Calculations on K2Y4Cu4Se9 [C2/m] with r2SCAN yield an rms displacement of Cu along the a axis at 298 K of 0.129 Å, an rms displacement of Cu along the b axis at 298 K of 0.118 Å, a 298 K rms displacement ⟨u_c²⟩^(1/2) of copper atoms of 0.128 Å, an rms displacement of Se along the a axis at 298 K of 0.096 Å, an rms displacement of Se along the b axis at 298 K of 0.092 Å and a 298 K rms displacement ⟨u_c²⟩^(1/2) of selenium atoms of 0.100 Å.

Calculations on tetragonal EuOs2P2 [I4/mmm, no. 139] with r2SCAN yield a 298 K rms displacement ⟨u_c²⟩^(1/2) of europium atoms of 0.082 Å, a 298 K rms displacement ⟨u_⊥c²⟩^(1/2) of europium atoms of 0.104 Å, a 298 K rms displacement ⟨u_c²⟩^(1/2) of osmium atoms of 0.112 Å, a 298 K rms displacement ⟨u_⊥c²⟩^(1/2) of osmium atoms of 0.054 Å, a 298 K rms displacement ⟨u_c²⟩^(1/2) of phosphorus atoms of 0.091 Å and a 298 K rms displacement ⟨u_⊥c²⟩^(1/2) of phosphorus atoms of 0.075 Å.

Calculations on stannite copper cadmium germanium selenide [I-42m, no. 121] with r2SCAN yield a 298 K rms displacement ⟨u_c²⟩^(1/2) of selenium atoms of 0.105 Å and a 298 K rms displacement ⟨u_⊥c²⟩^(1/2) of selenium atoms of 0.104 Å.

Calculations on orthorhombic Y2HfO5 [Pnma, no. 62] with r2SCAN yield an rms displacement of Y along the a axis at 298 K of 0.091 Å, an rms displacement of Y along the b axis at 298 K of 0.070 Å, a 298 K rms displacement ⟨u_c²⟩^(1/2) of yttrium atoms of 0.080 Å, an rms displacement of Hf along the a axis at 298 K of 0.063 Å, an rms displacement of Hf along the b axis at 298 K of 0.053 Å and a 298 K rms displacement ⟨u_c²⟩^(1/2) of hafnium atoms of 0.062 Å.

Calculations on tetragonal LiSi2B [P4_2/nmc, no. 137] with r2SCAN yield a 298 K rms displacement ⟨u_c²⟩^(1/2) of lithium atoms of 0.113 Å, a 298 K rms displacement ⟨u_⊥c²⟩^(1/2) of lithium atoms of 0.126 Å, a 298 K rms displacement ⟨u_c²⟩^(1/2) of silicon atoms of 0.065 Å, a 298 K rms displacement ⟨u_⊥c²⟩^(1/2) of silicon atoms of 0.066 Å, a 298 K rms displacement ⟨u_c²⟩^(1/2) of boron atoms of 0.074 Å and a 298 K rms displacement ⟨u_⊥c²⟩^(1/2) of boron atoms of 0.067 Å.

Calculations on monoclinic ScVSbO6 [C2/c, no. 15] with r2SCAN+U yield an rms displacement of Sc along the a axis at 298 K of 0.070 Å, an rms displacement of Sc along the b axis at 298 K of 0.073 Å, a 298 K rms displacement ⟨u_c²⟩^(1/2) of scandium atoms of 0.065 Å, an rms displacement of V along the a axis at 298 K of 0.059 Å, an rms displacement of V along the b axis at 298 K of 0.057 Å and a 298 K rms displacement ⟨u_c²⟩^(1/2) of vanadium atoms of 0.074 Å.

With r2SCAN+U+rVV10, we obtain for rhombohedral K4MnBr6 [R-3c, no. 167] a 298 K rms displacement ⟨u_c²⟩^(1/2) of potassium atoms of 0.162 Å, a 298 K rms displacement ⟨u_⊥c²⟩^(1/2) of potassium atoms of 0.174 Å, a 298 K rms displacement ⟨u_c²⟩^(1/2) of manganese atoms of 0.127 Å, a 298 K rms displacement ⟨u_⊥c²⟩^(1/2) of manganese atoms of 0.132 Å, a 298 K rms displacement ⟨u_c²⟩^(1/2) of bromine atoms of 0.147 Å and a 298 K rms displacement ⟨u_⊥c²⟩^(1/2) of bromine atoms of 0.151 Å.

With r2SCAN, we obtain for monoclinic K2MoO2(P2O7) [C2/c, no. 15] an rms displacement of K along the a axis at 298 K of 0.142 Å, an rms displacement of K along the b axis at 298 K of 0.161 Å, a 298 K rms displacement ⟨u_c²⟩^(1/2) of potassium atoms of 0.147 Å, an rms displacement of Mo along the a axis at 298 K of 0.098 Å, an rms displacement of Mo along the b axis at 298 K of 0.117 Å and a 298 K rms displacement ⟨u_c²⟩^(1/2) of molybdenum atoms of 0.094 Å.

With r2SCAN, we obtain for tetragonal Ag2ScInS4 [I-4, no. 82] a 298 K rms displacement ⟨u_c²⟩^(1/2) of silver atoms of 0.203 Å, a 298 K rms displacement ⟨u_⊥c²⟩^(1/2) of silver atoms of 0.198 Å, a 298 K rms displacement ⟨u_c²⟩^(1/2) of scandium atoms of 0.120 Å, a 298 K rms displacement ⟨u_⊥c²⟩^(1/2) of scandium atoms of 0.130 Å, a 298 K rms displacement ⟨u_c²⟩^(1/2) of indium atoms of 0.132 Å and a 298 K rms displacement ⟨u_⊥c²⟩^(1/2) of indium atoms of 0.136 Å.

Calculations on tetragonal Cd2TeS [I-42d, no. 122] with r2SCAN+rVV10 yield a 298 K rms displacement ⟨u_c²⟩^(1/2) of cadmium atoms of 0.145 Å, a 298 K rms displacement ⟨u_⊥c²⟩^(1/2) of cadmium atoms of 0.146 Å, a 298 K rms displacement ⟨u_c²⟩^(1/2) of tellurium atoms of 0.132 Å, a 298 K rms displacement ⟨u_⊥c²⟩^(1/2) of tellurium atoms of 0.128 Å, a 298 K rms displacement ⟨u_c²⟩^(1/2) of sulfur atoms of 0.121 Å and a 298 K rms displacement ⟨u_⊥c²⟩^(1/2) of sulfur atoms of 0.126 Å.

Calculations on perovskite dysprosium orthochromite with r2SCAN+U yield an rms displacement of Dy along the a axis at 298 K of 0.058 Å, an rms displacement of Dy along the b axis at 298 K of 0.064 Å, a 298 K rms displacement ⟨u_c²⟩^(1/2) of dysprosium atoms of 0.064 Å, an rms displacement of Cr along the a axis at 298 K of 0.052 Å, an rms displacement of Cr along the b axis at 298 K of 0.052 Å and a 298 K rms displacement ⟨u_c²⟩^(1/2) of chromium atoms of 0.053 Å.

Calculations on scheelite-type CaMoO4 [I41/a] with r2SCAN yield a 298 K rms displacement ⟨u_c²⟩^(1/2) of calcium atoms of 0.084 Å, a 298 K rms displacement ⟨u_⊥c²⟩^(1/2) of calcium atoms of 0.086 Å, a 298 K rms displacement ⟨u_c²⟩^(1/2) of molybdenum atoms of 0.085 Å, a 298 K rms displacement ⟨u_⊥c²⟩^(1/2) of molybdenum atoms of 0.070 Å, a 298 K rms displacement ⟨u_c²⟩^(1/2) of oxygen atoms of 0.098 Å and a 298 K rms displacement ⟨u_⊥c²⟩^(1/2) of oxygen atoms of 0.096 Å.

With r2SCAN+rVV10, we obtain for triclinic In2(N2H6)F8·2H2O [P-1, no. 2] an rms displacement of F along the a axis at 298 K of 0.162 Å, an rms displacement of F along the b axis at 298 K of 0.147 Å and a 298 K rms displacement ⟨u_c²⟩^(1/2) of fluorine atoms of 0.130 Å.

Calculations on monoclinic Na3Sc(BO3)2 [P2_1/c, no. 14] with r2SCAN yield an rms displacement of B along the a axis at 298 K of 0.075 Å, an rms displacement of B along the b axis at 298 K of 0.079 Å, a 298 K rms displacement ⟨u_c²⟩^(1/2) of boron atoms of 0.090 Å, an rms displacement of O along the a axis at 298 K of 0.103 Å, an rms displacement of O along the b axis at 298 K of 0.104 Å and a 298 K rms displacement ⟨u_c²⟩^(1/2) of oxygen atoms of 0.130 Å.

Calculations on tetragonal LuPt2Si2 [P4/nmm, no. 129] with r2SCAN yield a 298 K rms displacement ⟨u_c²⟩^(1/2) of lutetium atoms of 0.089 Å, a 298 K rms displacement ⟨u_⊥c²⟩^(1/2) of lutetium atoms of 0.082 Å, a 298 K rms displacement ⟨u_c²⟩^(1/2) of platinum atoms of 0.086 Å, a 298 K rms displacement ⟨u_⊥c²⟩^(1/2) of platinum atoms of 0.077 Å, a 298 K rms displacement ⟨u_c²⟩^(1/2) of silicon atoms of 0.076 Å and a 298 K rms displacement ⟨u_⊥c²⟩^(1/2) of silicon atoms of 0.081 Å.

With r2SCAN, we obtain for monoclinic NaGaGe2O6 [C2/c, no. 15] an rms displacement of Ge along the a axis at 298 K of 0.063 Å, an rms displacement of Ge along the b axis at 298 K of 0.070 Å, a 298 K rms displacement ⟨u_c²⟩^(1/2) of germanium atoms of 0.067 Å, an rms displacement of O along the a axis at 298 K of 0.082 Å, an rms displacement of O along the b axis at 298 K of 0.094 Å and a 298 K rms displacement ⟨u_c²⟩^(1/2) of oxygen atoms of 0.089 Å.

With r2SCAN, we obtain for triclinic SrGe2O5 [P-1, no. 2] an rms displacement of O along the a axis at 298 K of 0.078 Å, an rms displacement of O along the b axis at 298 K of 0.076 Å and a 298 K rms displacement ⟨u_c²⟩^(1/2) of oxygen atoms of 0.080 Å.

With r2SCAN+rVV10, we obtain for trigonal diindium sulfide [P31m, no. 157] a 298 K rms displacement ⟨u_c²⟩^(1/2) of indium atoms of 0.159 Å, a 298 K rms displacement ⟨u_⊥c²⟩^(1/2) of indium atoms of 0.153 Å, a 298 K rms displacement ⟨u_c²⟩^(1/2) of sulfur atoms of 0.170 Å and a 298 K rms displacement ⟨u_⊥c²⟩^(1/2) of sulfur atoms of 0.124 Å.

With r2SCAN+rVV10, we obtain for orthorhombic Ba(SCN)Cl·H2O [Pnma, no. 62] an rms displacement of H along the a axis at 298 K of 0.268 Å, an rms displacement of H along the b axis at 298 K of 0.204 Å, a 298 K rms displacement ⟨u_c²⟩^(1/2) of hydrogen atoms of 0.218 Å, an rms displacement of S along the a axis at 298 K of 0.125 Å, an rms displacement of S along the b axis at 298 K of 0.155 Å and a 298 K rms displacement ⟨u_c²⟩^(1/2) of sulfur atoms of 0.155 Å.

With r2SCAN, we obtain for SrAl2S4 [Cccm] an rms displacement of S along the a axis at 298 K of 0.092 Å, an rms displacement of S along the b axis at 298 K of 0.107 Å and a 298 K rms displacement ⟨u_c²⟩^(1/2) of sulfur atoms of 0.106 Å.

With r2SCAN+U, we obtain for monoclinic Bi2CoMnO6 [C2/c, no. 15] an rms displacement of Bi along the a axis at 298 K of 0.080 Å, an rms displacement of Bi along the b axis at 298 K of 0.078 Å, a 298 K rms displacement ⟨u_c²⟩^(1/2) of bismuth atoms of 0.077 Å, an rms displacement of Co along the a axis at 298 K of 0.070 Å, an rms displacement of Co along the b axis at 298 K of 0.072 Å and a 298 K rms displacement ⟨u_c²⟩^(1/2) of cobalt atoms of 0.071 Å.

Calculations on triclinic Bi2FePd3O8 [P-1, no. 2] with r2SCAN+U yield an rms displacement of Bi along the a axis at 298 K of 0.080 Å, an rms displacement of Bi along the b axis at 298 K of 0.080 Å, a 298 K rms displacement ⟨u_c²⟩^(1/2) of bismuth atoms of 0.080 Å, an rms displacement of Fe along the a axis at 298 K of 0.070 Å, an rms displacement of Fe along the b axis at 298 K of 0.074 Å and a 298 K rms displacement ⟨u_c²⟩^(1/2) of iron atoms of 0.079 Å.

With r2SCAN, we obtain for tetragonal Gd2Pd2O5 [P4_2/m, no. 84] a 298 K rms displacement ⟨u_c²⟩^(1/2) of gadolinium atoms of 0.072 Å, a 298 K rms displacement ⟨u_⊥c²⟩^(1/2) of gadolinium atoms of 0.071 Å, a 298 K rms displacement ⟨u_c²⟩^(1/2) of palladium atoms of 0.058 Å, a 298 K rms displacement ⟨u_⊥c²⟩^(1/2) of palladium atoms of 0.064 Å, a 298 K rms displacement ⟨u_c²⟩^(1/2) of oxygen atoms of 0.073 Å and a 298 K rms displacement ⟨u_⊥c²⟩^(1/2) of oxygen atoms of 0.079 Å.

With r2SCAN, we obtain for trigonal ZnPtTeO6 [P-31c, no. 163] a 298 K rms displacement ⟨u_c²⟩^(1/2) of oxygen atoms of 0.078 Å and a 298 K rms displacement ⟨u_⊥c²⟩^(1/2) of oxygen atoms of 0.072 Å.